Mg16S15Br (space group I-43m) / PBEsol / theoretical bandgap energy 0.00 eV
La2ZnTiO6 (lanthanum zinc titanate) (space group P21/c), (010) surface plane / r²SCAN+rVV10 / surface formation energy 1.39 J m⁻²
Sr4BiOsV6O22 (space group P1) / r2SCAN / theoretical density 4.98 g cm⁻³ / energy above the convex hull of competing phases 31 meV/atom / atomisation energy per atom 5.81 eV per atom
YMg2Pt (space group Cmcm), neutral missing magnesium atom, Mg-rich / r2SCAN / defect formation enthalpy ΔHf 1.70 eV
FeCo5Ga2 (space group I4/mmm) / r2SCAN / shear elastic modulus 92 GPa / modulus of elasticity in tension 235 GPa
MgNi6Si4 (space group R-3m) / r2SCAN / heat of formation -0.41 eV per atom
Ag2CdGeTe3Se (space group Cm) / r²SCAN+rVV10 / theoretical density 5.95 g cm⁻³ / energy above the convex hull of competing phases 27 meV/atom / atomisation energy per atom 2.95 eV per atom
Co2Ga3 (space group P-3m1) / r2SCAN / heat of formation -0.16 eV per atom
SbAsS3 (space group Pnma), (001) surface / r²SCAN+D4 / surface formation energy 0.17 J m⁻²
RhBe (space group Pm-3m) / r2SCAN / theoretical density 8.80 g cm⁻³ / energy above the convex hull of competing phases -59 meV/atom / atomisation energy per atom 5.25 eV per atom / DOS at the Fermi level 0.62 per eV per atom [lab value: density = 9.036 g/cm³ (X-ray density)]
La8Ga2Ti2O19 (space group Pm) / r2SCAN / total magnetic moment per atom 0.00 μB per atom
Cu6TiMoSe8 (space group P-42m) / r²SCANh / total magnetic moment per atom 0.00 μB per atom
double perovskite La2ZnRhO6 / r2SCAN / theoretical density 7.23 g cm⁻³ / energy above the convex hull of competing phases -10 meV/atom / atomisation energy per atom 5.69 eV per atom
Cu2Ga2TeS3 (001) (space group C2) / r2SCAN / surface formation energy 0.47 J m⁻²
Sr6ZrO8 (space group Fm-3m) / HSE06 / theoretical minimum direct band gap 5.39 eV / bandgap calculated with spin–orbit coupling (SOC) 5.36 eV
Zr2AuBe2 (111) (space group P4/mbm) / r2SCAN / work function Φ 3.83 eV
Ca16Zr15WO48 (space group P-1) / r²SCAN0 (remark: the magnetic order is undecided) / maximum on-site magnetic moment 0.90 Bohr magnetons / volume magnetization μ0M 0.02 T
HfMoSi (210) (space group Pnma) / r2SCAN (remark: on (210), N next to Hf and Mo, H to Mo) / dissociation barrier of adsorbed NH3 (r2SCAN) 0.79 eV / transition-state energy ETS for dissociative adsorption of NH3 (r²SCAN) -0.467 eV
Ca2Ni7 (space group R-3m) / r2SCAN / theoretical density 6.51 g cm⁻³ / energy above the convex hull of competing phases -3 meV/atom / atomisation energy per atom 4.19 eV per atom / DOS at the Fermi level 0.72 per eV per atom
Mg3TiIn8Sn4As16 (space group I-4m2) / r²SCAN+rVV10 / maximum on-site magnetic moment 1.26 Bohr magnetons / volume magnetization μ0M 0.00 T / ferromagnetic stabilization energy relative to the lowest competing magnetic order -9 meV per magnetic atom
Cu2CdSnTeS3 (010) (space group Cm) / r²SCAN+rVV10 / surface formation energy 0.65 J m⁻²
RhPt (01-12) (space group R-3m) / r2SCAN / work function Φ 5.48 eV
Ti2RhAl (100) (space group I4/mmm) / r2SCAN / surface formation energy 1.85 J m⁻²
Mn2V3O8 (space group Pca21) / r²SCAN+U / heat of formation -2.34 eV per atom